PbZnY [Imma] by PBEsol (remark: without LO-TO splitting) => ω_max(Γ) 226 1/cm
InYAg2S4 [I-4] by LDA (remark: without LO-TO splitting) => ω_max(Γ) 324 1/cm